Calculated properties

LDA gives tetragonal CuSn$_{3}$O$_{4}$ [P4mm] (on the lattice of CdSn3O4) a density of electronic states g(E) within roughly 0.2 eV on either side of the Fermi level of 0.228 states/eV per atom.
PBEsol predicts that orthorhombic Fe$_{4}$Co$_{3}$Ni [Pmm2] has a density of electronic states g(E) within roughly 0.2 eV on either side of the Fermi level of 1.096 states/eV per atom, a DOS spin polarization near E$_{F}$ of -43.97 % and a largest single-site spin moment (m$_{max}$) of 2.521 Bohr magnetons.